According to HSE06, the AlZn<sub>2</sub>Cu(100) surface in Pmmn (8.6 Å film) (remark: doubtful: it includes the strain energy of another functional's geometry) has a surface energy γ of 0.61 J m-2.
At the rev-vdW-DF2 level, the (001) surface plane of magnesium orthogermanate (Mg<sub>2</sub>GeO<sub>4</sub>) in Fddd (13.5 Å film) (remark: doubtful: it includes the strain energy of another functional's geometry) shows a surface energy γ of 1.22 J m-2.